Computed values

With r²SCAN+rVV10, we obtain for monoclinic RbKGeS3 in C2/m a mean Bader charge (Rb) of 0.83 e, a mean Bader charge (K) of 0.83 e, a mean Bader charge (Ge) of 1.42 e and a mean Bader charge (S) of -1.03 e.
With r2SCAN meta-GGA, we obtain for monoclinic Ba2AsF7 in C2/c a mean Bader charge (Ba) of 1.74 e, a mean Bader charge (As) of 2.05 e and a mean Bader charge (F) of -0.79 e.
With r2SCAN meta-GGA, we obtain for GaHf4S8 in F-43m a mean Bader charge (Ga) of 1.14 e, a mean Bader charge (Hf) of 2.11 e and a mean Bader charge (S) of -1.19 e.
Calculations on CuAu2Te4 in C2/m with r2SCAN meta-GGA yield a mean Bader charge (Cu) of 0.31 e, a mean Bader charge (Au) of -0.26 e and a mean Bader charge (Te) of 0.05 e.